Crystal & Space group & Case & Method & Remark & Result \\
\hline
amorphous SiO$_{2}$ surface with an OH density of 4.1 nm⁻² & - & tricarbonyl(trimethylenemethane)ruthenium adsorbed on a full inhibitor layer of methanesulfonic acid (bound by MeSO3H + OH* → CH3SO3* + H2O; 3.4 per nm²), 1.45 nm² supercell & ωB97M-V//r2SCAN+rVV10 & not checked against measurements; one patch of a glass that a learned potential made; the slab has a lower form & molecular adsorption energy (negative if bound) -0.72 eV \\
M-phase (P21/c) Hf$_{0.5}$Zr$_{0.5}$O$_{2}$ ($\bar{1}$01) film with 8 layers of metal ions and vacuum on both sides & - & Hf planes alternating with Zr planes, H$_{2}$O coverage: 5 per 35 Å² cell on each face & r2SCAN+rVV10 & not checked against measurements; some molecules are loosely bound and turn easily; sensitive to the arrangement of H & magnitude of the difference between its faces' vacuum levels 0.00 eV; change in ionisation energy from the bare film (from the bulk band edge, mean of both faces) -0.42 eV \\
wurtzite AlN & - & carbon substitutional on aluminum, charge 0, spin 1/2, about Cs symmetry, nucleus: Al with 4 N at 1.87 to 1.94 Å, 2.62 Å from the atom with the most spin, mean of 2 alike & DD-PBE0 on HSE06 geometries & - & quadrupole coupling eQVzz/h of ²⁷Al 3.94 MHz; net spin on the atom (in its Voronoi cell) 0.028 electrons \\
4H-SiC & P63mc & F on C's site next to a vacancy of C, 4H polytype, charge +2, spin 1/2, on the quasi-cubic site of C and the quasi-cubic site of C, about C1 symmetry, nucleus: F with 2 Si at 1.88 to 1.90 Å, part of the defect, 3.73 Å from the atom with the most spin & r2SCAN on HSE06 geometries & rough, as it's sensitive to the k-mesh; in a test radical the isotropic part was over 25% off the all-electron value & isotropic ¹⁹F hyperfine coupling a -34.9 MHz; axial ¹⁹F hyperfine coupling b (A∥ = a + 2b) 1.67 MHz \\